{"formula": "Y6As2P3Bi", "sg": "C2, No. 5", "xc": "r²SCAN", "formation energy from the elements [eV atom⁻¹]": -1.7}
{"formula": "Zr4TeSe3", "sg": "Pmm2", "xc": "HSE06", "calculated energy gap [eV]": 0.0}
{"formula": "(010)-oriented AgSnCrSe3 surface", "sg": "Cmcm, No. 63", "case": "film thickness 14.4 Å", "xc": "PBEsol", "surface energy γ [J m-2]": 0.3}
{"formula": "GeBiGaTe4", "sg": "C2/m, No. 12", "case": "atomically thin sheet, 1-layer slab", "xc": "r²SCAN+rVV10", "average DOS within approximately ±0.2 eV of the Fermi level [states/eV per atom]": 0.304}
{"formula": "In5AlPSb5", "sg": "P1", "case": "Cd substituting for In (site 2 of 5), 1 in 20", "xc": "HSE06", "calculated largest gap near EF [eV]": 0.481, "calculated highest occupied to lowest unoccupied eigenvalue gap [eV]": 0.000}
{"formula": "(10-10)-oriented ZrNiGe surface", "sg": "P63mc, No. 186", "case": "film thickness 14.1 Å", "xc": "HSEsol", "calculated energy gap [eV]": 0.0}
{"formula": "(101)-oriented Pd4Bi3 surface", "sg": "I4/mmm, No. 139", "case": "film thickness 7.0 Å", "xc": "PBEsol", "workfunction [eV]": 4.5}
{"formula": "Li2InGaSe4", "sg": "I-4, No. 82", "case": "neutral Vac_In defect, periodic cell with 40 atoms", "xc": "AM05", "calculated highest occupied to lowest unoccupied eigenvalue gap [eV]": 0.000}
{"formula": "Pt5NiAs", "sg": "Pmmm, No. 47", "case": "Ga_As defect, substituted fraction x = 1/4", "xc": "PBEsol", "substitutional energy [eV]": -0.5}
{"formula": "Au2Ag8In", "sg": "C2/m, No. 12", "xc": "SevenNet-0 (machine-learned potential)", "VRH shear modulus G [GPa]": 13.03, "E_VRH [GPa]": 37.35, "Poisson's ratio from the Hill-averaged bulk and shear moduli": 0.433, "speed of sound (longitudinal, polycrystalline) [km/s]": 3.132, "transverse sound velocity vt of the polycrystalline aggregate [km/s]": 1.077, "elastic Debye temperature θD [K]": 138.0}
{"formula": "Pd2AuIn2", "case": "(100)-oriented slab, slab thickness of about 11 Å, indexed in the ordered cell, In atoms nearest the surface replaced with Sb", "xc": "r²SCAN", "average DOS within approximately ±0.2 eV of the Fermi level [states/eV per atom]": 0.388}
{"formula": "InNiO3", "sg": "R3c, No. 161", "xc": "r²SCAN", "lattice constant a [angstrom]": 5.208, "c-axis length [angstrom]": 13.44, "calculated density [g/cc]": 6.992, "nearest-neighbor distance averaged over all atoms [angstrom]": 1.977, "average nearest-neighbor distance around In (CN = 6) [angstrom]": 2.186}
{"formula": "(11-20)-oriented CoPdNi4 surface", "sg": "P3m1, No. 156", "case": "film thickness 5.1 Å", "xc": "HSE06", "remark": "doubtful: it includes the strain energy of another functional's geometry", "surface energy γ [J m-2]": 1.5}
{"formula": "Ni2Zn2Ge", "sg": "P-3m1", "case": "(10-10) surface, 6.8 Å film", "xc": "LDA", "remark": "doubtful: it includes the strain energy of another functional's geometry", "surface energy γ [J m-2]": 2.0}
{"formula": "(110)-oriented Y2HfN3 surface", "sg": "I4/mmm, No. 139", "case": "film thickness 9.5 Å", "xc": "HSE06", "remark": "doubtful", "workfunction [eV]": 1.5}
{"formula": "Mg2PdGa8", "sg": "Cmmm, No. 65", "case": "Cd_Ga defect (site 1 of 3), substituted fraction x = 1/24", "xc": "PBEsol", "average DOS within approximately ±0.4 eV of the Fermi level [states/eV per atom]": 0.358}
{"formula": "(100)-oriented LaRuFeSi2 surface", "sg": "I-4m2, No. 119", "case": "film thickness 6.2 Å", "xc": "r²SCAN", "remark": "doubtful", "workfunction [eV]": 3.8}
{"formula": "La4CoCl5", "sg": "C2/m", "xc": "r²SCAN", "cell volume per atom [Å^3/atom]": 31}
{"formula": "Pb4SnSTe4", "sg": "Cm", "case": "(010) surface, 6.9 Å film", "xc": "PBEsol", "surface energy γ [J m-2]": 0.4}
{"formula": "Pd3Ag7", "sg": "P-1, No. 2", "case": "Pt_Ag defect (site 3 of 4), substituted fraction x = 1/21", "xc": "r²SCAN+SOC", "remark": "doubtful: it includes the strain energy of another functional's geometry", "substitutional energy [eV]": 0.1}
{"formula": "ordered Ta0.2Nb0.8N", "sg": "Cm, No. 8", "case": "O_N defect (site 4 of 5), 20% O doping", "xc": "LDA (VWN)", "average DOS within approximately ±0.4 eV of the Fermi level [states/eV per atom]": 0.327}
{"formula": "(110)-oriented Y3Cu2Al surface", "sg": "P4/mmm, No. 123", "case": "film thickness 9.7 Å", "xc": "LDA", "remark": "doubtful: it includes the strain energy of another functional's geometry", "surface energy γ [J m-2]": 1.3}
{"formula": "ScCuGe", "sg": "P31m, No. 157", "case": "Al_Ge defect (next to 3 Cu and 6 Sc), substituted fraction x = 1/9", "xc": "r²SCAN", "average DOS within approximately ±0.4 eV of the Fermi level [states/eV per atom]": 0.275}
{"formula": "orthorhombic BeSiN2", "sg": "Pna21, No. 33", "case": "Nb_Si defect, substituted fraction x = 1/8", "xc": "r²SCAN", "net spin magnetisation per cell [μ_B]": 1}
{"formula": "ordered Zn0.5Cd0.5Te", "sg": "R3m, No. 160", "case": "Ag_Zn defect, substituted fraction x = 1/7", "xc": "PBEsol", "remark": "doubtful", "substitutional energy [eV]": 1.1}
{"formula": "Y11ScPd2Ni2", "sg": "P1, No. 1", "case": "close dopant pair", "xc": "r²SCAN", "calculated highest occupied to lowest unoccupied eigenvalue gap [eV]": 0.000}
{"formula": "SrPO3F", "sg": "P21/c, No. 14", "case": "neutral Vac_O defect (site 2 of 3), relative to the pure elements, supercell of 24 atoms", "xc": "r²SCAN", "formation energy E_f [eV]": 4.7}
{"formula": "NiIr2Si2", "sg": "C2/m, No. 12", "xc": "WC", "average DOS within approximately ±0.4 eV of the Fermi level [states/eV per atom]": 0.457}
{"formula": "Ca2CoNiN2", "sg": "Pmmm", "case": "neutral N vacancy (next to 2 Ni), 24-atom cell", "xc": "r²SCAN", "spin polarization near the Fermi level [%]": -28.17, "net spin magnetisation per cell [μ_B]": 4.99, "max. atomic spin moment ms [μ_B]": 0.975}
{"formula": "NiTeS2", "sg": "R-3m, No. 166", "xc": "TASK", "average DOS within approximately ±0.4 eV of the Fermi level [states/eV per atom]": 0.697}
{"formula": "(010)-oriented ScInGa2N4 surface", "sg": "C2/m, No. 12", "case": "film thickness 4.7 Å", "xc": "LDA", "remark": "doubtful: it includes the strain energy of another functional's geometry", "surface energy γ [J m-2]": 2.3}
{"formula": "(010)-oriented YHfNi2Al4 surface", "sg": "Amm2, No. 38", "case": "film thickness 6.1 Å", "xc": "HSE06", "remark": "doubtful: it includes the strain energy of another functional's geometry", "surface energy γ [J m-2]": 1.9}